Within r2SCAN meta-GGA, Co3Ni12Pt (P4/mmm) is found to have an atomic volume of 11 Å³ per atom.